MoWTe<sub>3</sub>Se (space group Pm, no. 6) by r²SCAN → average electron effective mass 0.58 mₑ
NaSrN (space group P4/nmm) by HSE → calculated smallest direct band-gap energy E<sub>g</sub>,dir 1.73 eV
ReTi<sub>2</sub>B<sub>2</sub> (space group P4/mbm, no. 127) by r²SCAN → magnetic moment 0.0 μ_B/atom
Al<sub>3</sub>Ir<sub>2</sub> (space group P-3m1, no. 164) by r²SCAN → mean atomic volume 16 Å^3/atom
Os<sub>2</sub>Fe<sub>4</sub>Ti<sub>3</sub>Si<sub>3</sub> (space group I4/mmm, no. 139) by r²SCAN → enthalpy of formation -0.6 eV/atom
rhombohedral CaSiF6 (space group R-3, no. 148) by r²SCAN+rVV10 → mean atomic volume 12 Å^3/atom
AlZnLi<sub>2</sub> (space group F-43m, no. 216) by isotropic Eliashberg theory in r²SCAN → superconducting critical temperature T<sub>c</sub> (isotropic Migdal–Eliashberg, r2SCAN) 0.0 K
SnN<sub>2</sub>H<sub>2</sub> (space group I-42d, no. 122) by r²SCAN+rVV10 → enthalpy of formation 0.0 eV/atom